DFT results

At the G0W0+BSE level, Ca2ScTaO6 (Fm-3m) shows a n_BSE(589 nm) of 2.177.